DFT results

compound; case; theory; remark; EKS − E_CBM for the filled defect level, q = 0 [eV]
an O vacancy in amorphous In-Hf-Zn oxide (In:Hf:Zn = 3:1:2); mean over sites; DD-PBE0; "a learned potential made the glass; leaves out levels buried in the valence band, so may be too shallow; some of its traps are shallow in r2SCAN, and may ionise in a larger cell"; -2.04